Y4SiPTeSe in P2/m by HSE06 hybrid DFT -> N(E) within ~0.4 eV of E$_{F}$ 0.227 states/eV per atom, Hill shear modulus 49.34 GPa, polycrystalline Young's modulus (Hill) 121.2 GPa, excess enthalpy over a mechanical mixture of P2/m Y$_{4}$SiPSe$_{2}$ and P2/m Y$_{4}$SiPTe$_{2}$ 15.28 meV atom⁻¹, polycrystalline Poisson's ratio ν (Hill average) 0.229, longitudinal wave velocity of the polycrystalline aggregate 5.236 km s⁻¹
Ag2 Al1 Cu1 Se4 in I$\bar{4}$, no. 82 by HSE06 hybrid DFT -> N(E) within ~0.4 eV of E$_{F}$ 0.548 states/eV per atom